{"formula": "gallium on the silicon site near the interface of Si3N4 on polar-face Al0.25Ga0.75N", "case": "1.9 Å inside a-Si3N4, from interface 1, the metal face (0001) of Al0.25Ga0.75N against Si3N4, at a 4-fold N-coordinated site", "xc": "r2SCAN", "remark": "one site in one model; includes a wider rearrangement of the stack; involves a charge at which the stack's own anions bond to each other; the defect moves or rebonds away from this site; the same calculation in HSE06 missed its lab check", "effective electron correlation energy, U_eff, of the defect in charge state 0 [eV]": -0.50}
{"formula": "an O vacancy near the interface of orthorhombic HfO2(100) on amorphous SiO2", "case": "3.0 Å into the amorphous SiO2 from interface 1, at a site bonded to 2 Si", "xc": "HISS", "remark": "one site in one model; the same calculation in HSE06 missed its lab check", "effective electron correlation energy, U_eff, of the defect in charge state +1 [eV]": -0.96}
{"formula": "interstitial H near the Al2O3/Ge(001) interface", "case": "2.2 Å into the amorphous Al2O3 from interface 2, the lower (001) face of Ge against Al2O3, bonded to 1 O at charge +1, bonded to 1 O at charge -1", "xc": "HISS", "remark": "one site in one model; the H stays a proton, with its electrons on the stack's own atoms; the same calculation in HSE06 missed its lab check", "effective electron correlation energy, U_eff, of the defect in charge state 0 [eV]": -0.82}
{"formula": "N vacancy in the near-interface region of SiO2 on polar-face Al0.25Ga0.75N", "case": "d = 5.8 Å from interface 2 into Al0.25Ga0.75N, (000-1) N-face of Al0.25Ga0.75N abutting SiO2, NN: 2 Al + 2 Ga", "xc": "HSE06", "remark": "one site in one model; includes a wider rearrangement of the stack; not converged with the cell's size; an unsure charge correction; this method missed its lab check", "effective electron correlation energy, U_eff, of the defect in charge state +2 [eV]": -0.19}
{"formula": "O interstitial near the amorphous La2O3/amorphous SiO2 interface", "case": "a-La2O3 side, 3.2 Å from interface 1, nearest neighbors 4 La and 1 O (q = +2), 4 La (q = -2)", "xc": "HISS", "remark": "one site in one model; includes a wider rearrangement of the stack; the defect moves or rebonds away from this site; not converged with the cell's size; the same calculation in HSE06 missed its lab check", "effective electron correlation energy, U_eff, of the defect in charge state +1 [eV]": -1.17}
{"formula": "substitutional N on an O site near the amorphous HfO2/amorphous InGa3Zn2O8 interface", "case": "distance to interface 1 = 0.1 Å, in a-InGa3Zn2O8, nearest neighbors 2 × Hf, 1 × In", "xc": "r2SCAN", "remark": "one site in one model; includes a wider rearrangement of the stack; not converged with the cell's size; its depth differs with its charge; the same calculation in HSE06 missed its lab check", "effective electron correlation energy, U_eff, of the defect in charge state +2 [eV]": 0.42, "effective electron correlation energy, U_eff, of the defect in charge state +1 [eV]": -0.06, "effective electron correlation energy, U_eff, of the defect in charge state 0 [eV]": -1.09}
{"formula": "O-vacancy defect near the interface between Al2O3 and Al0.25Ga0.75N(0001)", "case": "depth 0.8 Å in the amorphous Al2O3 from interface 1 (Ga-polar (0001) Al0.25Ga0.75N/a-Al2O3), site with 2 Al and 1 Ga neighbours", "xc": "HISS", "remark": "one site in one model; a lower structure may be missing; the same calculation in HSE06 missed its lab check", "effective electron correlation energy, U_eff, of the defect in charge state +1 [eV]": -0.21}
{"formula": "an Al vacancy near the interface of pseudomorphic Al0.5Ga0.5N on GaN(0001)", "case": "6.0 Å into the Al0.5Ga0.5N from interface 2, the N face, (000-1), of GaN against Al0.5Ga0.5N, at a site bonded to 4 N", "xc": "r2SCAN", "remark": "one site in one model; the defect moves or rebonds away from this site; a broken-symmetry spin state; the same calculation in HSE06 missed its lab check", "effective electron correlation energy, U_eff, of the defect in charge state +1 [eV]": 0.19}